First-principles data

| compound | method | shortest interatomic distance across the interface [Å] | interface dipole (ID) [eV] |
|---|---|---|---|
| P-6m2 MoC(10-11) on P6/mmm Li3N(10-10) | r2SCAN+rVV10 | 2.02 | 2.98 |